a 3-atom Al cluster on bare GaAs(110) (lowest heaped or upright form) was studied in r²SCAN+rVV10 (remark: may include a change of the surface itself; an atom lies within the surface), where its smallest Al-Al separation within the cluster equals 2.56 Å, its nearest-neighbour distance to surface As equals 2.43 Å, its net spin magnetization of the cluster by Hirshfeld partitioning equals 0.4 μB and its cluster–support adhesion energy, E_adh (gas-phase cluster fixed in the adsorbed geometry as reference, positive for binding) equals 3.43 eV.
the aqueous oxidation of the Si-H bond of Si(SiH3)(CH3)(OH)-H (a cluster model of silicon with carbon) by HO2⁻ (3 extra explicit H2O, [etchant] = 1 M, multistep oxidation pathway) was studied in r²SCAN-D4/SMD//B3LYP-D4 (remark: this method missed its lab check), where its overall free-energy barrier ΔG‡ (25 °C, largest climb from the reactants or any earlier minimum) equals 37.8 kJ/mol and its decadic logarithm of the Eyring–Polanyi rate per bond in s⁻¹ at 25 °C with etchant at 1 mol dm⁻³ equals 6.2.
Within r2SCAN meta-GGA, a Ti_Cu substitutional defect at the Σ5 (310)[001] symmetric tilt GB in CuAl2 (θ) (0.91 nm² per solute atom) (remark: not checked against measurements; a lower, rearranged form isn't counted) is found to have a Rice-Wang embrittlement energy per solute atom, signed negative for embrittlers and positive for cohesion enhancers, solute at its lowest-energy site on either fracture surface of -0.27 eV, a ΔW_sep per unit area with the solute on its preferred fracture surface, at the most stable site of -0.05 J/m^2 and a solute segregation energy to the free surface of CuAl2, substitutional bulk reference, most favourable site on either fracture surface (negative favours segregation) of -0.74 eV.
a free-standing (001) film of 3 cation layers cut from anatase (I41/amd) TiO2 (bare) was studied in r²SCAN+rVV10 (remark: not checked against measurements), where its mean d(M–O_2c) at the surface equals 1.97 Å, its Bader partial charge averaged over surface oxygen atoms bridging 2 cations equals -1.10 e, its mean d(M–O_3c) at the surface equals 1.95 Å and its Bader partial charge averaged over surface oxygen atoms bridging 3 cations equals -1.19 e.
The etch step *Al + *Br → AlBr(g) (the Al is an adatom, and takes Br from the terrace) on Al(111) with 0.9 Br/nm² on the terrace (surface area of 1.10 nm² per cell) was studied in rev-vdW-DF2//r²SCAN+rVV10 (remark: not checked against measurements; the saddle may be that of another motion), where its activation barrier from the start of the path equals 0.01 eV, its reverse barrier from the adsorbed products equals 0.15 eV and its overall energy barrier, desorption included (largest energy rise from any state to any later state) equals 1.24 eV.
An O atom (bonded to 2 In and 1 Ga; to 1 In, 1 Ga and 1 Zn without the defect; 3.09 Å from the defect) at interstitial H (charge -1; as a hydroxyl; nearest metals Zn at 2.5 Å, In at 2.7 Å, In at 2.8 Å, Ga at 2.9 Å and Zn at 2.9 Å) in amorphous In-Ga-Zn oxide (In:Ga:Zn = 2:2:1) was studied in r2SCAN meta-GGA (remark: such values missed their lab check; a learned potential made the glass; it may ionize in a larger cell; metals trap two of the electrons, and in HSE06 such forms are almost never as stable as charge +1; includes a lasting rearrangement of the glass; the sign means little, as η is near 1), where its C_Q(¹⁷O) equals -3.26 MHz and its η (EFG) equals 0.95.
Within LAK on r²SCAN geometries, an O atom (bonded to 1 In, 1 Ga and 1 Zn; 3.27 Å from the defect) at interstitial H (charge +1; as a hydroxyl; nearest metals In at 2.4 Å, In at 2.7 Å, Zn at 2.8 Å, Ga at 2.8 Å and In at 2.9 Å) in glassy InGaZnO4 (remark: such values missed their lab check; a learned potential made the glass; the sign means little, as η is near 1) is found to have a C_Q(¹⁷O) of -3.36 MHz.
the aqueous cleavage of the Si-N bond of SiH(NH2)2-NHSiH3 (a cluster model of hydrogen-rich nitride or polysilazane) by water (3 further explicit waters, in pure water, associative path) was studied in DLPNO-CCSD(T)/CBS//B3LYP-D4 plus ωB97M-V/SMD solvation (remark: this method missed its lab check; the change with temperature is unreliable; ωB97M-V's Si-N barriers are far below those from measured etch rates), where its log10(k_Eyring/s⁻¹) per bond at 80 °C in pure water equals -0.7 and its log10(k_Eyring/s⁻¹) per bond at 160 °C in pure water equals 0.3.
Within r²SCAN+rVV10//rev-vdW-DF2, the reaction Ni(PF3)4(g) + Si2Cl6(g) + 3 H2(g) → NiSi2(s) + 4 PF3(g) + 6 HCl(g) (remark: this method missed its lab check, putting depositions too far uphill) is found to have an electronic contribution to the reaction energy of 6.13 eV, a free energy change of the reaction at 200 °C, 1 bar of each gas of 2.17 eV, a free energy change of the reaction at 300 °C, 1 bar of each gas of 1.40 eV and a free energy change of the reaction at 400 °C, 1 bar of each gas of 0.65 eV.
Within DD-PBE0, interstitial oxygen in amorphous gallium zinc oxide (Ga:Zn = 1:1) (at a site where it rests at charge 0 as a peroxide ion, with O bonded to Zn at 1.99 Å, Ga at 2.01 Å, and O bonded to Ga at 1.89 Å) (remark: a learned potential made the glass; not checked against measurements, and a related check on crystals missed; a single hole may be bound too weakly; one site in one model; includes a lasting rearrangement of the glass) is found to have an effective electron–electron correlation energy U of -0.51 eV.
Within HSE06 hybrid DFT, an N atom (bonded to 1 H at 1.02 Å and 3 Ga at 1.96 to 1.98 Å; 1.0 Å into the Al0.25Ga0.75N from the interface at the N face (000-1) of Al0.25Ga0.75N) in a stack of Al2O3 on (0001)-oriented Al0.25Ga0.75N (remark: one small model of the interface; the glass has partly ordered) is found to have an IAO partial charge on N in the ground state of -0.82 e.
Within r2SCAN meta-GGA, monoclinic HfO2 of space group P21/c doped with Y (6.25% of cation sites) and Ti (3.12% of cation sites), compensated by vacancies on 1.56% of O sites (cell and ions relaxed to zero stress, single Hf29Y2TiO63 SQS cell) (remark: not checked against measurements) is found to have a mean electronic dielectric constant of 4.52.
Within r²SCAN+rVV10, the reaction SiH2* → SiH* + H* (decomposition of an adsorbed fragment; the group's H moves to a surface Ge atom that is two bonds from its site) bridging the two atoms of one dimer (Ge and Ge) on otherwise bare Ge(001)-(2×1) (A = 2.56 nm² per surface cell) (remark: not checked against measurements) is found to have a reaction energy (negative = exothermic) of 0.31 eV.
Within r2SCAN meta-GGA, an O atom (bonded to 1 In and 3 Zn; 2.74 Å from the defect) at interstitial H (charge +1; as a hydroxyl; nearest metals Zn at 2.5 Å, Zn at 2.6 Å, Zn at 2.6 Å, Zn at 2.9 Å and Zn at 3.0 Å) in amorphous In-Ga-Zn oxide (In:Ga:Zn = 1:1:2) (remark: such values missed their lab check; a learned potential made the glass; includes a lasting rearrangement of the glass) is found to have a C_Q(¹⁷O) of 1.90 MHz and a η (EFG) of 0.80.
Within rev-vdW-DF2, solid Rh(acac)(C2H4)2 (crystalline molecular solid, Pnma symmetry, primitive-cell Z = 4) (remark: this method missed its lab check on differences between like compounds; probably too high, as the crystal has no thermal expansion or disorder) is found to have an entropy change on sublimation at 298 K and 1 bar of 213 J/(mol K).
Within ωB97M-V//ωB97X-D3(BJ), the gas-phase dissociative ionization e⁻ + FNO → NF⁺ + O + 2 e⁻ (remark: not checked against measurements) is found to have a 0 K thermochemical threshold energy of 17.97 eV.